Simulation summary

formula & space group & case & method & lowest zone-center optical phonon frequency (negative if imaginary) [cm^-1] \\
\hline
CdHgTe2 & P3m1 & +1.5% biaxial strain in the (0001) plane & LDA & 22.91 \\